Simulation summary

## Sr₃Mg₃CdLa (#107)
r2SCAN results
volume: 34.5 Å³/atom

## La₂Pd₄P₃ (#5), neutral missing palladium atom (4-fold site), 36-atom cell, chemical potentials of the pure elements
PBEsol results
ΔE_f: 1.77 eV

## Zr₈N₂O (#12)
LDA results
DOS within ~0.4 eV of E_F: 0.644 states/eV per atom

## gunningite (H₂ZnSO₅), neutral missing oxygen atom (next to 1 H and 1 S), 36-atom cell, chemical potentials of the pure elements
r2SCAN+D4 results
remark: doubtful: it includes the strain energy of another functional's geometry
ΔE_f: 3.23 eV

## Ti₂Mo₃(112̄0) surface (#166), slab thickness = 13.2 Å
LDA results
remark: doubtful: it includes the strain energy of another functional's geometry
surface energy σ: 2.80 J/m2

## Mg₅Zn₄Al₄(101) surface (#87), slab thickness = 11.3 Å
HSE06 results
DOS within ~0.2 eV of E_F: 0.301 states/eV per atom

## elpasolite Rb₂NaErF₆
mTASK results
maximum local spin moment: 2.776 Bohr magnetons

## Rb2LiTiCl6 (P-3m1)
PBEsol results
lowest zone-centre optic mode frequency (negative when imaginary): 41.60 cm⁻¹